DFT results

Task: estimate the r2SCAN result for AlN [P6$_{3}$mc, No. 186] (WZ, isotropic in-plane tensile strain in (11-20), out-of-plane σ$_{zz}$ = 0).
Answer: out-of-plane strain at 0.8% biaxial strain -0.5 %, out-of-plane strain at 2% biaxial strain -1.0 %, out-of-plane strain at 4% biaxial strain -1.8 %, out-of-plane strain at 6% biaxial strain -2.4 %, out-of-plane strain at 8% biaxial strain -2.9 % and out-of-plane strain at 10% biaxial strain -3.2 %

Q: What does r2SCAN give for ordered B-for-Si substitution (1 per 32 Si sites) in Si [Fd-3m, No. 227] (neutral Si$_{31}$B supercell, space group I-43m, (111)[11-2] shear, all other stress components relaxed)?
A: The strain perpendicular to the slip plane at a shear strain of 1.4% is 0.0 %, the strain perpendicular to the slip plane at a shear strain of 3.5% is 0.0 %, the strain perpendicular to the slip plane at a shear strain of 7% is 0.0 %, the strain perpendicular to the slip plane at a shear strain of 10.5% is 0.0 %, the strain perpendicular to the slip plane at a shear strain of 14% is 0.0 % and the strain perpendicular to the slip plane at a shear strain of 17.5% is -0.1 %.